Computed values

hybrid DFT (HSE06) gives the (001) surface of Pt2Ni [I4/mmm] (5.5 Å film) (remark: doubtful: the cells may be in different spin or electronic states, so their differences needn't come from the stated change) a density of states within about 0.2 eV of the Fermi level of 0.316 states/eV per atom, a spin polarisation near the Fermi level of -7.73 % and a largest spin moment on one atom of 1.445 μB. PET-OMat-S (machine-learned potential) predicts that Rh3MnSc2 [P-3m1, #164] has a volume of 15.9 Å³ per atom. MACE-MPA-0 (machine-learned potential) gives Ta incorporated on the Nb sublattice (Ta_Nb) in IrNb [P4/mmm, #123] (substitution level 1/16) a substitution energy of -0.21 eV. r²SCAN+rVV10 predicts that Sn incorporated on the Ge sublattice (Sn_Ge) (site 3 of 6) in Ge6SSeTe4 [P3m1, #156] (16.7% Sn-doped) has a lattice constant a of 4.108 Å, a lattice constant c of 21.36 Å, a mean distance from the doped site to its 3 nearest neighbours of 2.956 Å and a change in volume per atom of 2.859 %. DFT (r2SCAN) gives Re incorporated on the vanadium sublattice (Re_V) in L12 Co3V (substitution level 1/8) a substitution energy of 0.86 eV. AM05 gives Ta2NbZrSi2 [P4mm, #99] a density of states within about 0.4 eV of the Fermi level of 0.465 states/eV per atom. r²SCAN+D3(BJ)-ATM gives a neutral Cu interstitial in CsBiO2 [C2/c] (32-atom cell, from the pure elements) (remark: doubtful: it includes the strain energy of another functional's geometry) a defect formation energy of 1.88 eV. DFT (r2SCAN) gives Rb3BAs2 [C2/c, #15] an energy of formation of -0.51 eV per atom. r²SCAN+SOC gives a neutral C interstitial defect (C_i) in Rh6WV [P-6m2, #187] (24-atom simulation cell, with respect to the elemental phases) (remark: doubtful: it includes the strain energy of another functional's geometry) a defect formation energy of 1.73 eV. DFT (PBEsol) gives Co substituting for Ni (site 5 of 5) in PtNi12Sb3 [P4/mmm] (4.17% Co) a density of states within about 0.4 eV of the Fermi level of 1.162 states/eV per atom, a spin polarisation near the Fermi level of -7.62 %, a net spin moment of the cell of 1.859 μB and a largest spin moment on one atom of 0.227 μB. DFT (r2SCAN) gives a (100) film of NiRb2Sb2 (approximately 7 Å thick, indexed in the unit cell of the ordered structure) an electron affinity of 1.77 eV. DFT (r2SCAN) predicts that a neutral Ge-on-Si antisite (Ge_Si) (site 3 of 4) in Si4GeSn3 [P3m1, #156] (32-atom simulation cell, with respect to the elemental phases) has a defect formation energy of -0.12 eV. DFT-LDA predicts that Sc2Si3 [Fdd2] (remark: doubtful: it includes the strain energy of another functional's geometry) has an energy of formation of -0.69 eV per atom. rigid-ion Morse (force field) gives Zn4Si3GeO12 [P-1, #2] a bulk modulus of 236 GPa. optPBE-vdW gives In incorporated on the Bi sublattice (In_Bi) in Bi2La4AsN2 [C2/m, #12] (substitution level 1/6) a density of states within about 0.4 eV of the Fermi level of 0.280 states/eV per atom. rSCAN gives the (001) surface of YAgSe2 [P-421m] (8.6 Å film) an ionization potential of 5.77 eV. optB88-vdW predicts that the (110) face of PdRhLa2Ge4 [Amm2, #38] (thickness t = 6.2 Å) has a work function of 3.87 eV. DFT (r2SCAN) predicts that Zn3Pd2Ni [P4/mmm, #123] has a lattice constant a of 2.855 Å, a lattice constant c of 9.673 Å, a density of 9.847 g/cm³, a mean distance to the nearest neighbour of 2.561 Å and a mean distance from Pd to its 13 nearest neighbours of 2.742 Å. DFT (r2SCAN) predicts that the (010) face of AgCaGe2 [P2_1/m, #11] (thickness t = 4.2 Å) has a work function of 4.11 eV. r²SCAN+SOC predicts that a neutral vacant Sr site (Vac_Sr) in ZnCuIrSr [R3m, #160] (32-site supercell) has a density of states within about 0.4 eV of the Fermi level of 0.435 states/eV per atom. DFT (r2SCAN) gives the (010) face of Au4HfSc [C2/m, #12] (thickness t = 3.5 Å) a surface energy of 1.63 J/m². DFT (r2SCAN) gives Nb incorporated on the Ti sublattice (Nb_Ti) (site 2 of 2) in GaTi3O [Cmcm, #63] (substitution level 1/18) a substitution energy of 0.80 eV. hybrid DFT (HSE06) gives a neutral vacant O site (Vac_O) in HfK2TeO6 [Fm-3m, #225] (40-site supercell) a calculated widest gap near the Fermi level of 3.010 eV and a calculated gap between filled and empty levels of 3.010 eV. vdW-DF2 predicts that IrBaO5 [P-1, #2] has a density of states within about 0.4 eV of the Fermi level of 0.600 states/eV per atom. DFT (r2SCAN) predicts that Mg incorporated on the Zn sublattice (Mg_Zn) (next to 3 S and 1 Te) in Zn3S2Te [R3m, #160] (substitution level 1/12) has a lattice constant a of 4.005 Å, a lattice constant c of 29.44 Å, a mean distance from the doped site to its 4 nearest neighbours of 2.543 Å and a change in volume per atom of 1.232 %. DFT-LDA gives the (10-10) face of AlIrTa [P-62m, #189] (thickness t = 19.3 Å) a density of states within about 0.2 eV of the Fermi level of 0.569 states/eV per atom. PET-OMat-S (machine-learned potential) gives the (10-10) face of CoTa [P6_3/mmc, #194] (thickness t = 4.3 Å) a surface energy of 2.71 J/m². MS1 predicts that BiGa2SbS4 [P2/m, #10] (remark: doubtful: it includes the strain energy of another functional's geometry) has an energy of mixing from GaBiS2 and GaSbS2 in the R-3m structure of 2.336 meV/atom. hybrid DFT (HSE06) gives a neutral F interstitial defect (F_i) in InScN2 [P-4m2, #115] (32-site supercell) a calculated widest gap near the Fermi level of 2.290 eV and a calculated gap between filled and empty levels of 0.000 eV. hybrid DFT (HSE06) gives MgGe2O5 [C2/c] a volume of 11.2 Å³ per atom. hybrid DFT (HSE06) gives La substituting for Ba in Ba2Au4Ga3Sb [C222] (1 in 6) a density of states within about 0.4 eV of the Fermi level of 0.420 states/eV per atom. hybrid DFT (HSE06) gives the (100) face of NiThSi [I4_1md, #109] (thickness t = 8.1 Å) a work function of 3.75 eV.